DFT results

Q: What does HSE06-D3(BJ)//r2SCAN+rVV10 give for a neutral C atom on P's site in bare InP (001) slab with a mixed-dimer 2×4 reconstruction (2.77 nm² slab cell) (remark: r2SCAN+rVV10 missed its lab check; a carrier lies partly on the slab's underside; its electronic state is in doubt)?
A: The segregation energy from the seventh atomic layer to the third atomic layer (negative if favourable) is -0.30 eV and the segregation energy from the seventh atomic layer to the fifth atomic layer (negative if favourable) is -0.34 eV.

Q: What does r2SCAN+rVV10 give for a neutral C atom on P's site in bare GaP (001) slab with a mixed-dimer 2×4 reconstruction (2.36 nm² slab cell) (remark: this method missed its lab check)?
A: The segregation energy from the seventh atomic layer to the third atomic layer (negative if favourable) is 0.02 eV and the segregation energy from the seventh atomic layer to the fifth atomic layer (negative if favourable) is -0.08 eV.